- hexagonal PPtY (P-6m2, no. 187): r2SCAN+SOC density of states within about 0.2 eV of the Fermi level 0.362 states/eV per atom, mean Fermi velocity 5.567 10⁵ m/s
- hexagonal Cu3Sn (P63/mmc, no. 194), shear strain of +2.25% between the [1-100] and [11-20] directions: AM05 density of states within about 0.2 eV of the Fermi level 0.282 states/eV per atom, energy relative to the unstrained cell 0.327 meV/atom, shear stress 0.462 GPa
- orthorhombic AlGaPdRu (Pmmm, no. 47): DFT-LDA density of states within about 0.2 eV of the Fermi level 0.305 states/eV per atom, mean Fermi velocity 5.506 10⁵ m/s
- ZrMo3C2N2 (Pmmm): r²SCAN density of states within about 0.2 eV of the Fermi level 0.642 states/eV per atom
- Hf2NiAl3 (R-3m): rMS-RPBEl density of states within about 0.2 eV of the Fermi level 0.851 states/eV per atom
- tetragonal Ag3Al4Ti (P4/mmm, no. 123), at the lattice parameters of Ag3CoAl4: HSE density of states within about 0.2 eV of the Fermi level 0.189 states/eV per atom
- tetragonal MoP2Si2Ta (P4mm, no. 99): LDA (VWN) density of states within about 0.2 eV of the Fermi level 0.352 states/eV per atom
- orthorhombic AgAlMoTi (Pmmm, no. 47): rSCAN density of states within about 0.2 eV of the Fermi level 0.498 states/eV per atom, mean Fermi velocity 3.315 10⁵ m/s